First-principles data

tetragonal ordered W0.75Mo0.25 [P4/mmm, #123] | HSE06 (remark: doubtful: it includes the strain energy of another functional's geometry) | enthalpy of formation: 0.00 eV atom⁻¹